First-principles data

When the Si_N defect in 2H-aluminum nitride (charge +1, spin 1, about Cs symmetry, nucleus: N with 4 Al at 1.86 to 1.90 Å, 3.04 Å from the atom with the most spin, mean of 2 alike) is calculated with HSE, the smallest-magnitude principal value of the ¹⁴N hyperfine tensor is 5.84 MHz, the ¹⁴N HFC principal value Aii (second largest in magnitude) is 5.90 MHz, the ¹⁴N hyperfine A-tensor eigenvalue with the largest absolute value is 12.6 MHz and the core spin-polarisation contribution to the ¹⁴N Fermi contact term is -2.06 MHz.
When H_i–Fe_Ga in wurtzite gallium(III) nitride (charge +1, spin 5/2, about C3v symmetry, nucleus: N with 1 Fe at 1.91 Å and 3 Ga at 1.95 to 1.99 Å, 1.91 Å from the atom with the most spin, mean of 3 alike) is calculated with HSE, the smallest-magnitude principal value of the ¹⁴N hyperfine tensor is 2.90 MHz, the ¹⁴N HFC principal value Aii (second largest in magnitude) is 3.58 MHz, the ¹⁴N hyperfine A-tensor eigenvalue with the largest absolute value is 5.63 MHz and the core spin-polarisation contribution to the ¹⁴N Fermi contact term is -1.94 MHz.
We ran HSE on O_i–V_Si in beta-silicon nitride (charge -3, spin 1/2, about Cs symmetry, nucleus: N with 1 O at 1.33 Å and 2 Si at 1.75 Å, 1.33 Å from the atom with the most spin) and found that its smallest-magnitude principal value of the ¹⁴N hyperfine tensor is 7.62 MHz, its ¹⁴N HFC principal value Aii (second largest in magnitude) is 7.67 MHz, its ¹⁴N hyperfine A-tensor eigenvalue with the largest absolute value is 51.8 MHz and its core spin-polarisation contribution to the ¹⁴N Fermi contact term is -13.6 MHz.
We ran HSE on the Cu_Si defect in Si2N2O (disilicon dinitride oxide) [Cmc21, #36] (charge +1, spin 2, about C1 symmetry, nucleus: N with 2 Si at 1.76 Å and 1 Cu at 1.85 Å, 1.85 Å from the atom with the most spin) and found that its smallest-magnitude principal value of the ¹⁴N hyperfine tensor is 2.77 MHz, its ¹⁴N HFC principal value Aii (second largest in magnitude) is 8.82 MHz, its ¹⁴N hyperfine A-tensor eigenvalue with the largest absolute value is 28.3 MHz and its core spin-polarisation contribution to the ¹⁴N Fermi contact term is -10.1 MHz.